Calculated properties

With r2SCAN meta-GGA, we obtain for Sb on Si's site near Si on Co's site in CoSi2 (Fm-3m) (remark: not checked against measurements; probably only metastable against splitting into two defects) a formation energy relative to that of Sb on Co's site of -0.21 eV.